Calculated properties

aqueous half-reaction [Fe(NO3)(H2O)5]²⁺ + e⁻ ⇌ [Fe(NO3)(H2O)5]⁺, ligand, in any protonation state: nitrate; ωB97M-V/SMD//B3LYP-D4 with 12 explicit outer waters (remark: the method's mean absolute error on like measurements is 0.19 V); E° vs SHE 0.99 V
reaction Cu(acac)2* → Cu(CH3C(O)CHC(CH2)O)(acac)* + H* on Al-terminated θ-CuAl2(001) precovered with 15.9 Al per nm², 1.83 nm² cell, acac: acetylacetonate; rev-vdW-DF2 (remark: this method missed its lab check on clean surfaces' barriers; the clean surface was searched harder than the layer); E_TS(covered) − E_TS(clean), both relative to the gas phase 0.46 eV
rhombohedral yttrium oxide fluoride, Mo(Y); hybrid DFT (HSE06) (remark: less sure for a partly filled d or f shell; a charge may not be stable; the carriers may be the host's own; the host's gap may be too narrow); (2−/3−) charge transition level above the VBM 6.61 eV; (2−/3−) charge transition level below the CBM 0.02 eV
reaction RhO(EtCp)* → Rh(EtCp)* + O* on Rh(211); RPBE//rev-vdW-DF2 (remark: a bond is so stretched that an adsorbate may be little more than its pieces; the barrier may be far too high, as the path may not begin at the reactant's lowest pose); activation energy (E_a) relative to the adsorbed reactant state 0.53 eV